Computed values

r2SCAN+rVV10 predicts that orthorhombic SnAg2Te2S in Cmc21, no. 36 has an electrons' distance to the next band at their edge of 0.87 eV, a holes' least distance to the next band, among the states near their edge of 0.10 eV, a hole mass in the lightest direction of 0.88 mₑ, a hole mass in the heaviest direction of 1.50 mₑ, a distance from the holes' edge to the other spin's of 0.00 eV and a holes' distance to the next band at their edge of 0.29 eV.
r2SCAN+rVV10 gives monoclinic Al3GaN4 in Cm, no. 8 an electrons' distance to the next band at their edge of 1.49 eV, a holes' least distance to the next band, among the states near their edge of 0.00 eV, a hole mass in the lightest direction of 0.59 mₑ, a hole mass in the heaviest direction of 3.14 mₑ, a distance from the holes' edge to the other spin's of 0.00 eV and a holes' distance to the next band at their edge of 0.07 eV.
r2SCAN+rVV10 predicts that tetragonal PrNaO2 in I41/amd, no. 141 has an electrons' distance to the next band at their edge of 0.37 eV, a holes' least distance to the next band, among the states near their edge of 0.00 eV, a hole mass in the lightest direction of 0.66 mₑ, a distance from the holes' edge to the other spin's of 0.00 eV and a holes' distance to the next band at their edge of 0.00 eV.
DFT-r2SCAN predicts that monoclinic ZnBa2As2S6 in P21, no. 4 has an electrons' distance to the next band at their edge of 0.46 eV, a holes' least distance to the next band, among the states near their edge of 0.00 eV, a hole mass in the lightest direction of 2.64 mₑ, a hole mass in the heaviest direction of 8.48 mₑ, a distance from the holes' edge to the other spin's of 0.00 eV and a holes' distance to the next band at their edge of 0.10 eV.
r2SCAN+rVV10 predicts that monoclinic ScSbO4 in P2/c, no. 13 has an electrons' distance to the next band at their edge of 1.15 eV, a holes' least distance to the next band, among the states near their edge of 0.29 eV, a hole mass in the lightest direction of 1.76 mₑ, a hole mass in the heaviest direction of 1.90 mₑ, a distance from the holes' edge to the other spin's of 0.00 eV and a holes' distance to the next band at their edge of 0.47 eV.
r2SCAN+rVV10 gives triclinic NaBaBiB2O6 in P-1, no. 2 an electrons' distance to the next band at their edge of 0.62 eV, a holes' least distance to the next band, among the states near their edge of 0.01 eV, a hole mass in the lightest direction of 4.60 mₑ, a hole mass in the heaviest direction of 18.22 mₑ, a distance from the holes' edge to the other spin's of 0.00 eV and a holes' distance to the next band at their edge of 0.09 eV.
r2SCAN+rVV10 predicts that orthorhombic GaMgLiO3 in Cmc21, no. 36 has an electrons' distance to the next band at their edge of 2.30 eV, a holes' least distance to the next band, among the states near their edge of 0.05 eV, a hole mass in the lightest direction of 0.87 mₑ, a distance from the holes' edge to the other spin's of 0.00 eV and a holes' distance to the next band at their edge of 0.11 eV.
DFT-r2SCAN gives Li2ZnS2 in P42/nmc an electrons' distance to the next band at their edge of 0.44 eV, a holes' least distance to the next band, among the states near their edge of 0.00 eV, a hole mass in the lightest direction of 1.11 mₑ, a hole mass in the heaviest direction of 1.15 mₑ, a distance from the holes' edge to the other spin's of 0.00 eV and a holes' distance to the next band at their edge of 0.00 eV.
r2SCAN+rVV10 gives monoclinic InAsO4 in P2/c, no. 13 an electrons' distance to the next band at their edge of 3.40 eV, a holes' least distance to the next band, among the states near their edge of 0.00 eV, a hole mass in the lightest direction of 3.38 mₑ, a hole mass in the heaviest direction of 6.70 mₑ, a distance from the holes' edge to the other spin's of 0.00 eV and a holes' distance to the next band at their edge of 0.51 eV.
r2SCAN+rVV10 predicts that CaMg2Mn2(CN2)5 in P-1 has an electrons' distance to the next band at their edge of 0.12 eV, a holes' least distance to the next band, among the states near their edge of 0.04 eV, a hole mass in the lightest direction of 3.63 mₑ, a distance from the holes' edge to the other spin's of 0.00 eV and a holes' distance to the next band at their edge of 0.26 eV.
DFT-r2SCAN predicts that orthorhombic Al2BeSiN4 in Pmn21, no. 31 has an electrons' distance to the next band at their edge of 0.55 eV, a holes' least distance to the next band, among the states near their edge of 0.01 eV, a hole mass in the lightest direction of 0.53 mₑ, a hole mass in the heaviest direction of 3.34 mₑ, a distance from the holes' edge to the other spin's of 0.00 eV and a holes' distance to the next band at their edge of 0.10 eV.
DFT-r2SCAN predicts that monoclinic ZnCu2SiSeS3 in Cm, no. 8 has an electrons' distance to the next band at their edge of 0.72 eV, a holes' least distance to the next band, among the states near their edge of 0.01 eV, a hole mass in the lightest direction of 0.68 mₑ, a hole mass in the heaviest direction of 1.67 mₑ, a distance from the holes' edge to the other spin's of 0.00 eV and a holes' distance to the next band at their edge of 0.02 eV.
r2SCAN+rVV10 gives trigonal SnSe2O8 in P-3, no. 147 an electrons' distance to the next band at their edge of 2.25 eV, a holes' least distance to the next band, among the states near their edge of 0.13 eV, a hole mass in the lightest direction of 6.78 mₑ, a hole mass in the heaviest direction of 9.61 mₑ, a distance from the holes' edge to the other spin's of 0.00 eV and a holes' distance to the next band at their edge of 0.56 eV.
r2SCAN+rVV10 gives tetragonal AuCs4I3 in P4/mmm, no. 123 an electrons' distance to the next band at their edge of 1.15 eV, a holes' least distance to the next band, among the states near their edge of 0.50 eV, a hole mass in the lightest direction of 1.26 mₑ, a hole mass in the heaviest direction of 2.18 mₑ, a distance from the holes' edge to the other spin's of 0.00 eV and a holes' distance to the next band at their edge of 0.80 eV.
r2SCAN+rVV10 gives triclinic TbCsBr4 in P-1, no. 2 an electrons' distance to the next band at their edge of 0.48 eV, a holes' least distance to the next band, among the states near their edge of 0.00 eV, a hole mass in the lightest direction of 1.62 mₑ, a hole mass in the heaviest direction of 15.81 mₑ, a distance from the holes' edge to the other spin's of 0.00 eV and a holes' distance to the next band at their edge of 0.11 eV.
r2SCAN+rVV10 predicts that rhombohedral InGa3B4O12 in R32, no. 155 has an electrons' distance to the next band at their edge of 3.75 eV, a holes' least distance to the next band, among the states near their edge of 0.11 eV, a hole mass in the lightest direction of 3.89 mₑ, a hole mass in the heaviest direction of 15.79 mₑ, a distance from the holes' edge to the other spin's of 0.00 eV and a holes' distance to the next band at their edge of 0.32 eV.
DFT-r2SCAN gives monoclinic Al2CuLiS4 in Pc, no. 7 an electrons' distance to the next band at their edge of 0.69 eV, a holes' least distance to the next band, among the states near their edge of 0.00 eV, a hole mass in the lightest direction of 3.03 mₑ, a hole mass in the heaviest direction of 12.18 mₑ, a distance from the holes' edge to the other spin's of 0.00 eV and a holes' distance to the next band at their edge of 0.17 eV.
r2SCAN+rVV10 gives SbO(AsO4) in P212121 an electrons' distance to the next band at their edge of 2.03 eV, a holes' least distance to the next band, among the states near their edge of 0.00 eV, a hole mass in the lightest direction of 2.73 mₑ, a distance from the holes' edge to the other spin's of 0.00 eV and a holes' distance to the next band at their edge of 0.00 eV.
DFT-r2SCAN predicts that LiCuBeAl2S5 in P21 has an electrons' distance to the next band at their edge of 0.04 eV, a holes' least distance to the next band, among the states near their edge of 0.03 eV, a hole mass in the lightest direction of 1.22 mₑ, a distance from the holes' edge to the other spin's of 0.00 eV and a holes' distance to the next band at their edge of 0.06 eV.
r2SCAN+rVV10 gives orthorhombic SrNa2TeI2 in Ibam, no. 72 an electrons' distance to the next band at their edge of 0.08 eV, a holes' least distance to the next band, among the states near their edge of 0.03 eV, a hole mass in the lightest direction of 0.37 mₑ, a distance from the holes' edge to the other spin's of 0.00 eV and a holes' distance to the next band at their edge of 0.27 eV.
DFT-r2SCAN predicts that orthorhombic BeZnO2 in Pna21, no. 33 has an electrons' distance to the next band at their edge of 3.62 eV, a holes' least distance to the next band, among the states near their edge of 0.01 eV, a hole mass in the lightest direction of 1.45 mₑ, a hole mass in the heaviest direction of 3.76 mₑ, a distance from the holes' edge to the other spin's of 0.00 eV and a holes' distance to the next band at their edge of 0.05 eV.
r2SCAN+rVV10 gives monoclinic TaScO4 in P21/c, no. 14 an electrons' distance to the next band at their edge of 0.59 eV, a holes' least distance to the next band, among the states near their edge of 0.26 eV, a hole mass in the lightest direction of 2.01 mₑ, a hole mass in the heaviest direction of 2.85 mₑ, a distance from the holes' edge to the other spin's of 0.00 eV and a holes' distance to the next band at their edge of 0.26 eV.
r2SCAN+rVV10 predicts that Tl2Ho5In(AsO4)8 in Pmm2 has an electrons' distance to the next band at their edge of 0.56 eV, a holes' least distance to the next band, among the states near their edge of 0.00 eV, a hole mass in the lightest direction of 2.08 mₑ, a hole mass in the heaviest direction of 9.42 mₑ, a distance from the holes' edge to the other spin's of 0.00 eV and a holes' distance to the next band at their edge of 0.07 eV.
r2SCAN+rVV10 predicts that tetragonal InAg3F6 in P42/mcm, no. 132 has an electrons' distance to the next band at their edge of 3.15 eV, a holes' least distance to the next band, among the states near their edge of 0.00 eV, a hole mass in the lightest direction of 2.25 mₑ, a distance from the holes' edge to the other spin's of 0.00 eV and a holes' distance to the next band at their edge of 0.03 eV.